## clean copper (111) surface, reaction C2H5S* + H2 → EtSH + H* at a full inhibitor layer of ethanethiol (bound by EtSH → C2H5S* + ½ H2; 6.1 per nm²), 1.48 nm² cell, gas at 10 Pa
transition-state theory on r2SCAN+rVV10 results
remark: this method missed its lab check on layers' densities and losses
kB T² d ln k_des/dT for the gaseous product at 250 °C: 0.60 eV
log10 of the frequency factor for desorption of the gaseous product in s⁻¹ at 250 °C: 16.7
base-10 logarithm of the product desorption rate constant in s⁻¹ at 250 °C: 10.9

## CH2CH2CH2CH2CH2 ring adsorbed on Co(0001)
rev-vdW-DF2 results
maximum C-C bond length within the adsorbate: 1.55 Å

## gaseous MoI3, name: molybdenum triiodide
binary-encounter-Bethe (BEB) theory on Hartree-Fock orbitals with an ωB97M-V threshold results
remark: not checked against measurements; its ionization threshold is unsure; Hartree-Fock's electronic state may differ from DFT's
total electron ionization cross section at 10 eV: 0.584 Å²
total electron ionization cross section at 12 eV: 2.17 Å²
total electron ionization cross section at 15 eV: 6.05 Å²
total electron ionization cross section at 20 eV: 11.2 Å²
total electron ionization cross section at 30 eV: 16.7 Å²
total electron ionization cross section at 50 eV: 19.8 Å²

## the gas-phase dissociation ZrPhCl3⁺ → ZrPhCl2 + Cl⁺
ωB97M-V//ωB97X-D3(BJ) results
remark: not checked against measurements
dissociation energy (T = 0 K): 9.14 eV

## the second transition state in the aqueous cleavage of the Si-Si bond of Si(OH)3-SiH3 (a cluster model of silicon) by HF with HCl, 3 further explicit waters, etchant at 1 mol/L, its parts already together, associative path; at this point: Si-Si breaks and 2 H transfers
B3LYP-D4/C-PCM results
distance between the central Si and the leaving Si: 3.356 Å
magnitude of the imaginary frequency ν‡: 90 cm^-1

## amorphous multicomponent oxide with In, Ga and Zn cations in a mole ratio of 1:1:4, Zn atom (bonded to 5 O; 3.36 Å from the defect) at interstitial H (charge -1; as H on metal; nearest metals Ga at 1.5 Å, Ga at 2.3 Å, Zn at 2.5 Å, Zn at 3.0 Å and Ga at 3.1 Å)
LAK on r2SCAN geometries results
remark: such values missed their lab check; a learned potential made the glass; usually not the lowest form at this charge
⁶⁷Zn quadrupolar coupling constant C_Q: -19.1 MHz

## clean (0001) facet of α-phase Al2O3, ordered monolayer of the phosphonic acid C11H23O3P (R-PO(OH)2 → RPO3H* + H*, R = undec-10-enyl, H* on a surface anion), 3.41 molecules per nm², 2 per cell
rev-vdW-DF2 results
remark: not checked against measurements; protons moved, so the layer isn't quite the equation's product; includes a rearrangement of the surface
monolayer formation energy per molecule from the uncoated substrate and the vapor (negative values favorable): -4.33 eV
energy change per unit area on reaction of the gas with the uncoated surface (negative if energy is released): -14.8 eV/nm²

## CH3C(CH3)O_ad → CH3CCH3_ad + O_ad on TiSi2(021) (C49 phase, Si termination, axes b > c > a)
harmonic transition-state theory on r2SCAN+rVV10//rev-vdW-DF2 results
remark: the same calculation in rev-vdW-DF2 missed its lab check on barriers
log10(k_rev/s⁻¹) at 300 °C, per site at unit coverages: 3.9
log10 γ at 300 °C, γ = reaction probability per gas-surface collision: 0.0

## Al substituting for Cu at the (211) twin boundary in θ-CuAl2, 2.71 solute atoms per nm²
PBEsol + Landauer transport results
remark: the same calculation in r2SCAN missed its lab check on pure metals' clean boundaries; may include another fault beside the boundary; may not be converged
additional specific resistance due to the solute: 0.056 fΩ m²
specific resistance: 0.923 fΩ m²
mean electron reflection probability: 47.7 %
areal Landauer conductance: 0.5166 ×10¹⁵ S/m²

## 4H-SiC (space group P63mc), beryllium dopant on a carbon site (BeC), on the quasi-cubic site of C, net spin 0 μB at charge +4 and 1 μB at charge +3
r2SCAN results
remark: it has rearranged away from the named sites; an unsure charge correction; such energies were too low in their lab check
vertical luminescence energy for conduction-band electron capture, initial defect charge +4: 1.84 eV
vertical absorption energy for exciting a valence band electron to the defect at charge +4: 0.76 eV

## isolated neutral Be–Au atom pair, lowest electronic state found, head-on collision, by centre-of-mass energy
scalar-relativistic ωB97M-V results
remark: not checked against measurements
r_min(E = 1000 eV): 0.3969 Å
r_min(E = 3000 eV): 0.254 Å

## the reaction Sc(Me-amd)Cp2* → ScCp2* + Me-amd* on Al/Sc-terminated Al3Sc(111), Me-amd: N,N'-dimethylacetamidinate
rev-vdW-DF2 results
remark: this method missed its lab check; only an estimate, as no saddle converged
activation barrier relative to the adsorbed reactant: 0.24 eV
apparent activation barrier, referenced to the gas-phase reactant: -1.01 eV

## monoclinic HfO2, indium dopant on a hafnium site (InHf), charge -1, no free-carrier scattering, 1e20 defects/cm³, averaged over directions
r2SCAN + T-matrix and Boltzmann transport results
remark: this method missed its lab check on dopants that give free carriers; the host's anharmonic force constants fit less well than usual
LTC at room temperature with the defect modelled solely by its mass difference ΔM: 12.8 W/m·K

## gas-phase dissociation Hf(NEt2)2⁻ → Hf(NEt2) + NEt2⁻
ωB97M-V//ωB97X-D3(BJ) results
remark: not checked against measurements; more diffuse functions might bind the anion more
dissociation energy (T = 0 K): 3.10 eV

## the gas-phase dissociative electron attachment e⁻ + GeMe3F → GeMe2F⁻ + CH3
CCSD(T)//ωB97X-D3(BJ) results
remark: not checked against measurements
0 K thermochemical threshold energy: 1.75 eV

## gas-phase reaction CHICO → CHCO + I
PBE0-D3(BJ) results
reaction enthalpy at 298 K: 227.4 kJ mol⁻¹
reaction entropy change, ΔSr, at 298 K and 1 bar: 124 J/(mol K)

## alpha-Si3N4 (space group P31c), cerium dopant on a silicon site (CeSi), on the 6c site with 4 N neighbours at a mean 1.74 Å
r2SCAN results
dNN(Ce–N) at q = -2: 2.38 Å
Ce off-site displacement, q = -2: 2.27 Å

## polar orthorhombic (Pca21) ZrO2 with La on 3.12% of the cation sites, Gd on 3.12% of the cation sites and compensating vacancies on 1.56% of the O sites, stress-free, one quasi-random Zr30LaGdO63 cell, uniform polarization reversal with oxygen crossing the cation planes, through Pbcm
r2SCAN results
remark: the same calculation in r2SCAN+rVV10 missed its lab check; real films switch at far lower fields
ideal coercive field from the steepest point of the switching energy profile, forward: 14.8 MV/cm
intrinsic coercive field from the maximum slope of the switching path, backward: 15.0 MV/cm

## isolated neutral Be–Sr atom pair, lowest electronic state found, spin-unrestricted
scalar-relativistic r2SCAN results
⟨S^2⟩ at 0.35 Å separation: 2.01
⟨S^2⟩ at 0.4 Å separation: 2.01
⟨S^2⟩ at 0.45 Å separation: 2.01
⟨S^2⟩ at 0.5 Å separation: 2.01
⟨S^2⟩ at 0.6 Å separation: 2.01
⟨S^2⟩ at 0.7 Å separation: 2.02

## amorphous InGaZnO4 (cooled at 270 K/ps), Zn atom (bonded to 4 O; 3.94 Å from the defect) at interstitial H (charge +1; as a hydroxyl; nearest metals Ga at 2.3 Å, Ga at 2.7 Å, Zn at 2.7 Å, In at 2.8 Å and Zn at 3.0 Å)
r2SCAN results
remark: such values missed their lab check; a learned potential made the glass
⁶⁷Zn quadrupolar coupling constant C_Q: -24.6 MHz
EFG asymmetry parameter η: 0.48

## superlattice of alternating rutile TiO2 and ZrO2 layers in the (110) orientation, 2 and 2 cation planes in turn, stress-free, space group P-1
r2SCAN+rVV10 results
remark: not checked against measurements
fraction of O character at the top of the valence band: 1
Ti contribution to the conduction band minimum: 0.91
O contribution to the conduction band minimum: 0.07

## amorphous indium gallium oxide (1:2 In:Ga) with one O replaced by N, charge 0, with N bonded to Ga at 1.89 Å, Ga at 1.98 Å, In at 2.19 Å
r2SCAN results
remark: a learned potential made the glass
Bader charge on that N atom: -1.15 e

## free-standing 2H-MoS2 monolayer with W at the Mo site
r2SCAN+rVV10 results
remark: not checked against measurements
formation energy of the neutral defect, referenced to bcc W and bcc Mo: 0.21 eV

## low quartz (SiO2), silicon monovacancy (VSi), net spin 1 μB at charge -1 and 0 μB at charge -2, in a metastable form at charge -2
HSE06 results
remark: one charge is never the lowest (negative U)
transition level ε(−/2−) measured from the VBM: 4.29 eV
transition level ε(−/2−) measured down from the CBM: 3.53 eV